{"compound": "Ca₂MgBiSb", "space_group": "Cmc2₁", "method": "r²SCAN+rVV10", "calculated minimum direct band gap [eV]": 0.90, "calculated band gap in the presence of spin-orbit coupling [eV]": 0.23}
{"compound": "C₁₆H₃₂N₆NiO₁₄", "space_group": "P-1", "method": "r²SCAN+rVV10", "calculated minimum direct band gap [eV]": 3.02}